triclinic BiBr<sub>3</sub>Cl<sub>3</sub>HgK (P1) was studied in r2SCAN+D4, where its mean electron effective mass equals 0.84 electron masses.